At the B3LYP-D4/C-PCM level, the second intermediate in the aqueous cleavage of the Ga-P bond of Ga(OH)2(H2O)-PH2 (a cluster model of GaP) by HF (2 further explicit waters, etchant at 1 mol/L, a path on which the metal first binds the new group; at this point: with the bond whole and a new group other than water on the metal) shows a d(Ga–P) for the bond to the leaving group of 2.642 Å, a new Ga–F bond length of 1.844 Å and an angle θ between the newly formed bond and the bond to the leaving group (LG) of 86 °.